{"compound": "RbH", "space_group": "P63/mmc", "method": "r2SCAN", "ρ [g/cc]": 2.70, "energy relative to competing phases [meV atom⁻¹]": 18, "cohesive energy [eV per atom]": 1.78, "experiment": "RbH (Fm-3m): cohesive energy 1.82 eV per atom; RbH (rock salt, Fm-3m): density 2.59 g/cm³ (X-ray density)"}